With r²SCAN+rVV10, we obtain for a C atom (in C2H5; bonded to 3 H and C) of reacted ZnEt2 (split into C2H5Zn (on N) and C2H5 (on Si)) on adsorbate-free β-Si3N4(10-10) (coverage = 0.76/nm2) (remark: other products may be lower) a shortest bond length C-H of 1.09 Å, a longest bond length C-H of 1.10 Å, a bond length C-C of 1.53 Å and a height above the adsorbate-free surface's top heavy atom of 2.8 Å.

Calculations on a C atom (in C2H8NSi; bonded to 2 H, N and C) of the adsorbed product of the step O-SiH2(NEt2)* → O-SiH2(NHEt)* + CH2=CH2 (earlier: SiH2(NEt2)2 binds at O-H and loses NEt2 as HNEt2) on amorphous SiO2 with a surface OH density of 4.1 nm⁻² (coverage = 0.69/nm2) with r²SCAN+rVV10 (remark: one small patch, and a learned potential made the glass; the surface is metastable, as it has a lower form; the product may have lower forms) yield a shortest bond length C-H of 1.09 Å, a longest bond length C-H of 1.10 Å, a bond length C-N of 1.49 Å, a bond length C-C of 1.52 Å and a height above the adsorbate-free surface's top heavy atom of -0.2 Å.

Calculations on a C atom (bonded to 3 H and N; one of 4 alike) of intact adsorbed SiH2(NMe2)2 on bare α-Al2O3 (0001) substrate (coverage = 0.73/nm2) with r²SCAN+rVV10 (remark: partly dissociated, with a bond stretched by over 18%; a bond of the surface opens) yield a shortest bond length C-H of 1.09 Å, a longest bond length C-H of 1.10 Å, a bond length C-N of 1.47 Å and a height above the adsorbate-free surface's top heavy atom of 3.0 Å.

With r²SCAN+rVV10, we obtain for a C atom (in C2H6Al; bonded to 3 H and Al) of reacted AlHMe2 (split into C2H6Al (on Si and Ti) and H (on Si and Ti)) on bare, unpassivated (001) surface of the C54 polymorph of TiSi2 (coverage = 0.64/nm2) (remark: the thin slab distorts; the surface is metastable, as it has a lower form; other products may be lower) a shortest bond length C-H of 1.09 Å, a longest bond length C-H of 1.11 Å, a bond length C-Al of 1.99 Å and a height above the adsorbate-free surface's top heavy atom of 2.8 Å.

With r²SCAN+rVV10, we obtain for a C atom (in C8H21N2Sn; bonded to 3 H and C; one of 3 alike) of the adsorbed product of the step O-H* + Sn(tBu)(NMe2)3 → O-Sn(tBu)(NMe2)2* + HNMe2 on hydroxylated (0001) surface of wurtzite ZnO with 5.6 bridging OH groups per nm² (coverage = 0.92/nm2) (remark: the slab has an unscreened polarization field; the product may have lower forms) a shortest bond length C-H of 1.09 Å, a longest bond length C-H of 1.10 Å, a bond length C-C of 1.53 Å and a height above the adsorbate-free surface's top heavy atom of 4.2 Å.

With r²SCAN+rVV10, we obtain for a C atom (bonded to 3 H and N; one of 8 alike) of intact adsorbed Hf(NMe2)4 on (10-10)-oriented AlN whose outermost Al atoms each carry one OH and whose outermost N atoms each carry one H (coverage = 1.08/nm2) (remark: the surface is metastable, as it has a lower form; at best metastable, as a reacted form is lower) a shortest bond length C-H of 1.09 Å, a longest bond length C-H of 1.10 Å, a bond length C-N of 1.46 Å and a height above the adsorbate-free surface's top heavy atom of 3.1 Å.

With r²SCAN+rVV10, we obtain for a C atom (bonded to 2 H, N and C; one of 3 alike) of intact adsorbed NEt3 on anatase TiO2(001) hydroxylated to 4.7 terminal OH groups/nm² (coverage = 0.78/nm2) (remark: the real surface's full reconstruction is left out; at best metastable, as a reacted form is lower) a shortest bond length C-H of 1.09 Å, a longest bond length C-H of 1.10 Å, a bond length C-N of 1.49 Å, a bond length C-C of 1.51 Å and a height above the adsorbate-free surface's top heavy atom of 1.7 Å.

With r²SCAN+rVV10, we obtain for a C atom (bonded to 2 H, N and C; C-N 1.49 Å, C-C 1.52 Å; one of 2 alike) of intact adsorbed SiH2(NEt2)2 on Ru(0001) with a quarter monolayer of atomic oxygen adsorbed at hcp hollows in a (2×2) arrangement (coverage = 0.57/nm2) (remark: partly dissociated, with a bond stretched by over 18%; at best metastable, as a reacted form is lower; a bond of the surface opens) a shortest bond length C-H of 1.09 Å, a longest bond length C-H of 1.10 Å and a height above the adsorbate-free surface's top heavy atom of 2.3 Å.

Calculations on a C atom (in C11H25HfN3; bonded to 3 H and N; C-N 1.45 Å; one of 5 alike) of reacted HfCp(NMe2)3 (turned into C11H25HfN3 (with H2 from the slab, on O)) on OH-covered β-Ga2O3(010) (terminal hydroxyl density 5.8 nm⁻², bridging hydroxyl density 5.8 nm⁻²) (coverage = 0.73/nm2) with r²SCAN+rVV10 (remark: other products may be lower) yield a shortest bond length C-H of 1.10 Å, a longest bond length C-H of 1.11 Å and a height above the adsorbate-free surface's top heavy atom of 2.9 Å.

Calculations on a C atom (bonded to 2 H, C and Ga; C-C 1.52 Å, C-Ga 2.07 Å) of intact adsorbed GaEt3 on clean Ge(100)-p(2×2) with buckled dimers (coverage = 0.78/nm2) with r²SCAN+rVV10 (remark: at best metastable, as a reacted form is lower) yield a shortest bond length C-H of 1.10 Å, a longest bond length C-H of 1.11 Å and a height above the adsorbate-free surface's top heavy atom of 1.5 Å.